Computed values

When the TaRhP (010) surface [Pnma, no. 62] (7.5 Å thick film) is calculated with PBEsol, the surface energy is 2.46 J/m².
When Nb$_{4}$Co$_{4}$Si$_{3}$Ge [P$\bar{4}$3m, no. 215] is calculated with OFR2, the formation energy is -0.66 eV per atom.
When fluorite-type PtSn$_{2}$ [Fm$\bar{3}$m, no. 225] is calculated with optB88-vdW, the density of states within about 0.4 eV of the Fermi level is 0.406 states/eV per atom.
We ran r2SCAN on Ti$_{2}$Pd$_{2}$Au$_{2}$InAl [P$\bar{4}$m2, no. 115] and found that its lattice constant a is 4.415 Å and its lattice constant c is 6.749 Å.